Calculated properties

crystal  symmetry  system  theory  remark  result
amorphous In-Ga-Zn oxide (In:Ga:Zn = 3:2:1)  -  Ga atom (bonded to 4 O; to 5 O without the defect; 3.90 Å from the defect) at an O vacancy holding one H (charge -1; as H on metal; the missing O was bonded to 2 In and 2 Ga; nearest metals Ga at 1.7 Å, Ga at 1.9 Å, In at 2.9 Å, In at 3.4 Å and In at 3.4 Å)  LAK on r2SCAN geometries  such values missed their lab check; a learned potential made the glass; it may ionize in a larger cell; metals trap two of the electrons, and in HSE06 such forms are almost never as stable as charge +1; includes a lasting rearrangement of the glass  ⁷¹Ga quadrupolar coupling constant C_Q 22.4 MHz
monoclinic hafnium oxide  -  calcium–lithium complex (Ca(Hf)–Liᵢ), charge 0, spin 1/2, about C1 symmetry, nucleus: Hf with 7 O at 2.04 to 2.24 Å, 3.43 Å from the atom with the most spin  PBEsol on HSE06 geometries  this charge is never the stable one; the isotropic part lacks core polarization  A_iso(¹⁷⁷Hf) -8.44 MHz; dipolar ¹⁷⁷Hf hyperfine coupling constant T (A∥ = a_iso + 2T) 0.27 MHz
GaAl3P4  P-43m  interstitial K, an ordered alloy  HSE06 + a hydrogenic model with r2SCAN's band mass  a lower state may be missing; this method missed its lab check  (+/0) charge transition level above the VBM 2.16 eV; (+/0) charge transition level below the CBM 0.15 eV
gallium nitride  -  arsenic–calcium complex (As(N)–Ca(Ga)), charge-state-specific ground-state geometry  HSE06  its two charges lie on unlike sites or axes; not checked against measurements  defect level E(+1/0) − E_v, hydrostatic strain with ΔV/V₀ = -1.5% 0.780 eV; defect level E(+1/0) − E_v, hydrostatic strain with ΔV/V₀ = +1.5% 0.756 eV; Fermi level above E_V at which the stable charge state changes between +1 and 0, with -2% biaxial strain in the (001) plane 1.285 eV; (+1/0) charge transition level above the VBM at -1% strain under uniaxial stress along [100], most favorable defect orientation 0.930 eV; (+1/0) charge transition level above the VBM at +1% strain under uniaxial stress along [100], most favorable defect orientation 0.750 eV
monoclinic ZrO2  P21/c  N on O's site next to Sr on Zr's site, in its lowest form at each charge  DD-r2SCAN  not checked against measurements  Ω_rel for q = +3 with E_F at the valence-band maximum 13.2 Å^3; relaxation volume ΔV_rel of the +3 charge state, Fermi energy at the conduction band edge 14.2 Å^3; rate of change of the formation energy with equibiaxial tensile strain in (001), charge +3, Fermi level at the top of the valence band -205 meV/%; ∂E_form/∂ε for [100] uniaxial loading with free lateral relaxation, tensile strain positive, charge +3, Fermi energy at the VBM -41 meV/%
4H-silicon carbide  -  gallium substituting for carbon (Ga(C)), 4H host, defect with net charge -1 on the hexagonal carbon lattice site  r2SCAN + T-matrix  not checked against measurements; the defect's scattering is probably a little low; a charged defect's resonance can depend on the cell's size  lowest phonon scattering resonance frequency (sharp or broad) from phase-shift analysis 5.2 THz
alpha-alumina  R3̄c, rhombohedral  platinum interstitial (Ptᵢ), N↑ − N↓ equivalent to 0 μB at q = +2 and 1 μB at q = +1  HSE06  such values missed their lab check  relaxation energy in charge state +2, from the equilibrium geometry of charge state +1 1.90 eV; Huang–Rhys factor on the q = +2 potential energy surface, starting from the q = +1 structure 81; effective vibrational energy ħΩ of the charge +2 state along the +2/+1 configuration coordinate 20 meV; relaxation energy in charge state +1, from the equilibrium geometry of charge state +2 1.96 eV; Huang–Rhys factor on the q = +1 potential energy surface, starting from the q = +2 structure 77; effective vibrational energy ħΩ of the charge +1 state along the +2/+1 configuration coordinate 21 meV
reaction CHCHCCH* → CHCCH* + CH* on Mo/Si-terminated tetragonal MoSi₂(110)  -  -  rev-vdW-DF2  -  C–C separation in the transition state of the bond undergoing scission 2.04 Å; ν‡ (magnitude of the imaginary frequency, fixed slab) 412 1/cm; q_ads(TS), net Bader charge -3.12 e; zero-point energy correction to the forward activation energy -0.13 eV
amorphous GeS₂ network  -  one Ne atom, at one cell's bottleneck, in a ring of 9 Ge and 8 S atoms, centred 2.4 Å from the nearest atom of the undisturbed glass, closest contact Ne to S 2.84 Å, at the transition state  r2SCAN+rVV10  a learned potential made the glass; the top is approximate, as no saddle converged  Bader topological charge of Ne -0.04 e; max. glass-atom displacement 0.47 Å; strain energy E_strain of the host glass 0.17 eV
additional NH on Ru(101̄5) already covered with 8.9 NH/nm²  -  in-plane cell area 1.35 nm²  rev-vdW-DF2  this method missed its lab check on clean surfaces; the layer rearranges into a higher form than its reference, and a lower one may exist  formation energy referenced to gas-phase NH₃ and H₂ 0.19 eV; shift in adsorption energy vs. the clean surface (positive if weaker) 0.89 eV
In dangling bond (backed by two P and one O) with Si in place of the In near the interface of HfO2 on In-terminated InP(001)  -  within InP at 1.0 Å from interface 2, formed by HfO₂ and the lower InP(001) surface ending in a cation plane  HSE06  one site in one model  net spin magnetic moment in charge state 0 0.00 μ_B; minimum bond length at the Si atom (Si–O bond), charge state 0 1.639 Å; IAO charge of the Si atom, charge state 0 1.16 e
gas-phase ion-pair formation e⁻ + Pt(NH2)(acac) → Pt(NH2)⁺ + acac⁻ + e⁻  -  acac: acetylacetonato  ωB97M-V//ωB97X-D3(BJ)  not checked against measurements  thermochemical threshold at 0 K 9.06 eV
β-silicon nitride  -  hafnium–oxygen complex (Hf(Si)–Oᵢ), defect charge of 0  r2SCAN  such values missed their lab check  N 1s initial-state CLS (binding-energy scale, perfect-crystal reference) of one atom at a distance of 1.5 Å from the defect centre 2.07 eV; initial-state N 1s core-level binding-energy shift relative to the perfect crystal, averaged over 2 atoms 2.2 Å from the defect center -0.91 eV; initial-state Si 2p core-level binding-energy shift relative to the perfect crystal, averaged over 2 atoms 2.8 Å from the defect center 0.19 eV; N 1s initial-state CLS (binding-energy scale, perfect-crystal reference) of one atom at a distance of 2.8 Å from the defect centre 0.34 eV; N 1s initial-state CLS (binding-energy scale, perfect-crystal reference) of one atom at a distance of 2.9 Å from the defect centre -0.64 eV; initial-state Si 2p core-level binding-energy shift relative to the perfect crystal, averaged over 2 atoms 3.0 Å from the defect center -0.15 eV
H elimination from adsorbed CH₃CH₂CH₃ to adsorbed CH₃CH₂CH₂ on Si-terminated ZrSi₂(021) (lattice axes c < a < b)  -  -  optB88-vdW//rev-vdW-DF2  not checked against measurements  energy change of the surface reaction, each species adsorbed on its own -0.69 eV
Al-doped monoclinic Hf₀.₇₅Zr₀.₂₅O₂ (P21/c) with Al on 6.25% of cation sites and charge-compensating vacancies on 1.56% of O sites  -  zero external stress, random alloy modelled by one Hf₂₃Zr₇Al₂O₆₃ SQS  HSE06  not checked against measurements  pseudocubic lattice parameter, shortest axis 5.127 Å; median of the three pseudocubic lattice parameters 5.142 Å; longest pseudocubic axis 5.304 Å
diniobium nitride  P3̄1m, trigonal  palladium diffusion by exchange with a vacancy, Nb-substitutional, in a pair with V_Nb, rich limits at Δμ_i = 0 or zero vacancy formation energy, whichever is reached first, without other compounds  r2SCAN  this method missed its lab check; diffusion in real samples may be far faster  diffusion activation energy at the equilibrium vacancy concentration under Nb-rich conditions 5.81 eV; diffusion activation energy at the equilibrium vacancy concentration under N-rich conditions 4.24 eV
Si₂H₆* + Cl* → SiH₃SiH₂* + HCl* over the Ni/Si-terminated (111) face of NiSi at an initial Cl coverage of 6.9 nm⁻²  -  in-plane cell area 1.16 nm²  RPBE//rev-vdW-DF2  the surface itself rearranges; it binds differently on the clean surface  change in apparent activation energy relative to the clean surface, both measured from the gas phase 1.44 eV
amorphous InGaZnO₄ surface with 6.9 OH groups per nm²  -  band of the O-H stretch of hydrogen-bonded OH bonded to Ga and In (one mode per cell) at the reacting site after the step O-H* + TiCl4 → O-TiCl3* + HCl, in-plane cell area of 1.2 nm²  rev-vdW-DF2  one small patch, and a learned potential made the glass; the product may have lower forms  mean bond length ⟨r⟩ of the stretching bonds 0.985 Å
pristine platinum (111) substrate  -  surface Pt atom (bonded to 9 Pt, and to S of the adsorbate; 0.1 Å above the adsorbate-free surface's top heavy atom) beside intact adsorbed EtSH, surface concentration Γ = 0.94 nm⁻²  r2SCAN ΔSCF on r2SCAN+rVV10 geometries  its lab check passed, but had no case like this  BE(Pt 4f7/2) relative to the Fermi edge with single-line experimental calibration 71.58 eV; Pt 4f7/2 chemical shift referenced to the substrate's own Pt 4f7/2 line 0.52 eV; Pt 4f7/2 XPS shift due to initial-state effects, measured from the substrate's own peak 0.28 eV; final-state relaxation term in BE(Pt 4f7/2) − BE(substrate Pt 4f7/2) 0.24 eV
amorphous GeSe network  -  reaction Ge-Ge + H2 → Ge-H + H-Ge of one molecule with one Ge-Ge bond, single reaction site chosen for low E_TS, 2.7 Å bond, first shell of attacked Ge: 3 Se and 1 Ge, of leaving Ge: 2 Se and 2 Ge, θ at the leaving atom = 101°, 113° and 127° relative to the bond  r2SCAN on r2SCAN+rVV10 geometries  the same calculation in r2SCAN+rVV10 missed its lab check on reaction energies; a learned potential made the glass; other bonds change too  ΔE_r with respect to the isolated gas molecule and the empty glass host (exothermic if < 0) 0.58 eV
hydrated HF₂⁻ cleaving the Ge-Ge bond of Ge(OGeH₃)₂(GeH₃)-GeH₃, a cluster model of Ge under its native oxide  -  direct mechanism with no adduct intermediate, 3 additional explicit waters, etchant concentration 1 mol/L  ωB97M-V/C-PCM//B3LYP-D4  this method missed its lab check  Gibbs free energy of association of the separated reactants into the reactant complex at 25 °C 36.7 kJ mol⁻¹; free energy of the first intermediate with respect to the isolated reactants, bond cleaved and a new group attached to the central atom, 25 °C 113.6 kJ mol⁻¹; ΔG‡ of TS2 (Ge–F bond making with H transfer, 25 °C) measured from the separated reactants 114.3 kJ mol⁻¹; Gibbs energy of the 2nd intermediate with respect to the infinitely separated reactants at 25 °C (bond ruptured, new group attached to the centre) 107.9 kJ mol⁻¹; ΔG(separated reactants → product complex) at 25 °C -14.2 kJ mol⁻¹
α-cristobalite SiO₂(101) with single silanols (one OH per surface Si) at 4.9 per nm²  -  reaction O-H* + BCl3 → O-BCl2* + HCl (first ligand exchange), A = 1.63 nm² per surface cell  ωB97M-V//r2SCAN+rVV10  r2SCAN+rVV10 missed its lab check on barriers; a lower path may exist; other bonds change too  barrier height referenced to the adsorbed state 0.38 eV; overall barrier height, largest energy difference between any state and a later, higher one, counting desorption 0.38 eV
interstitial Si near the interface of Si4O5N2 on Si(001)  -  1.6 Å into the Si from interface 1, bonded to 5 Si at charge +2, bonded to 4 Si at charge -1, Fermi level at the VBM of Si, against Si  r2SCAN  one site in one model; the defect moves or rebonds away from this site; not checked against measurements  E_form(q = +1) 3.01 eV; E_form(q = 0) 3.13 eV; E_form(q = -1) 4.27 eV
substrate-free Hf₀.₅Zr₀.₅O₂ film with a thickness of 6 cation layers, cut parallel to the (001) plane of the polar Pca21 crystal  -  polar axis c, Hf and Zr in alternate planes, 1×2 cell, with 2 × (OH⁻ added on the positive face and H⁺ added on the negative face), doped with 1 Ce for Hf per 53 Å² cell, dopants in the middle layers  r2SCAN+rVV10  not checked against measurements  mean effective co-ordination number of cerium 6.8; mean cerium bond length ⟨d⟩ 2.274 Å; avg. Ce partial charge (Bader) 2.39 e; mean change of the bond vectors well away from the dopants 0.02 Å
ferroelectric LiTaO3  R3c  Nb on Li's site  r2SCAN  -  niobium Bader net charge at a total defect charge of +4 2.88 e; niobium Bader net charge at a total defect charge of +3 2.53 e; niobium Bader net charge at a total defect charge of -1 1.54 e; niobium Bader net charge at a total defect charge of -2 1.35 e
the gas-phase protolysis Sc(Me-amd)Cp2 + N2H4 → Sc(Me-amd)(NH2NH)Cp + CpH  -  Me-amd: N,N'-dimethylacetamidinate  transition-state theory with Eckart tunneling on PBE0-D3(BJ)//ωB97X-D3(BJ)  the same calculation in ωB97M-V missed its lab check on rates  log10 rate constant (cm3 molecule-1 s-1, 100 °C, high-P limit) -27.5; log10 rate constant (cm3 molecule-1 s-1, 200 °C, high-P limit) -25.0; log10 rate constant (cm3 molecule-1 s-1, 300 °C, high-P limit) -23.3; log10 rate constant (cm3 molecule-1 s-1, 400 °C, high-P limit) -22.0
pristine rutile TiO₂(110) after adsorption of 3.5 HBr/nm²  -  surface area of 1.15 nm² per cell  r2SCAN+rVV10  a rebuilt layer, which a real surface needn't reach; from a provisional projection; sensitive to the slab's thickness  avg. ICOHP (Ti–O back bonds, intact), before modification, surface Ti binding 1 added Br -4.26 eV
5-layer WSe₂ slab with layer sequence AbA, CaC, BcB, CbC, BcB, listed from the bottom  -  bottom-up stacking notation, uppercase anions  optB86b-vdW  not checked against measurements; sensitive to the choice of valence shells  binding energy per interface between layers 25.13 meV/Å^2
tantalum phosphide  I4₁md, tetragonal  freestanding (001) thin film (t = 0.57 nm), asymmetric slab of 4 atomic layers, ordered Cl adlayer (9 atoms/nm²) on the Ta-terminated top surface  RPBE on rescaled r2SCAN geometries  -  N(E_F) per atom of the conductor 0.611 states/(eV atom)
SiBr₃Cl* → SiBr₃* + Cl* on the Sc/Si-terminated ScSi(010) surface (lattice constants c < a < b)  -  -  rev-vdW-DF2  not checked against measurements  energy change of the surface reaction, each species adsorbed on its own -1.25 eV
amorphous In-Ga-O with In:Ga = 1:1  -  O atom (bonded to 3 In and 1 Ga; 3.13 Å from the defect) at an O vacancy holding one H (charge +1; as H on metal; the missing O was bonded to 2 In and 1 Ga; nearest metals Ga at 1.7 Å, In at 2.2 Å, In at 2.3 Å, In at 3.6 Å and In at 3.7 Å)  r2SCAN  not checked against measurements; a learned potential made the glass; without the cell's charged background, about 0.2 eV higher per unit of positive charge; with the core hole its sign may differ  initial-state O 1s core-level binding energy shift relative to the O average in the defect-free film 0.71 eV; initial-state O 1s core-level binding energy shift relative to the same atom in the defect-free structure 0.09 eV
amorphous In-Ga-O with In:Ga = 1:2  -  O atom (bonded to 1 In and 2 Ga; 2.71 Å from the defect) at an O vacancy holding one H (charge +1; as H on metal; the missing O was bonded to 2 Ga; nearest metals Ga at 1.8 Å, Ga at 2.0 Å, Ga at 2.7 Å, In at 3.3 Å and In at 3.6 Å)  r2SCAN  not checked against measurements; a learned potential made the glass; without the cell's charged background, about 0.2 eV higher per unit of positive charge; with the core hole its sign may differ  initial-state O 1s core-level binding energy shift relative to the O average in the defect-free film 0.23 eV; initial-state O 1s core-level binding energy shift relative to the same atom in the defect-free structure 0.17 eV